Crystal & Symmetry & Theory & Result \\
\hline
VFe4AlSi2 (vanadium iron aluminum silicide) & R-3m & PBEsol & cell volume per atom 11 Å^3/atom \\
MoNi2Al intermetallic & P63/mmc & WC & mean density of states in a window of roughly ±0.2 eV centred on EF 0.926 states/eV per atom \\